{"compound": "rocksalt ZrN", "space_group": "Fm3̄m, No. 225", "system": "Ti at the Zr position (Ti_{Zr}), site fraction 1/16", "method": "PBEsol", "lattice constant a [Å]": 4.535, "mean distance from the doped site to its 6 nearest neighbours [Å]": 2.222, "change in volume per atom [%]": -1.150}
{"compound": "HfZrTi2S8", "space_group": "P2/m", "system": "Sc substituting for Ti (site 1 of 2), 1 in 4", "method": "PBE+D3(BJ)", "lattice constant a [Å]": 6.127, "lattice constant b [Å]": 3.537, "lattice constant c [Å]": 11.11, "mean distance from the doped site to its 6 nearest neighbours [Å]": 2.538, "change in volume per atom [%]": 0.723}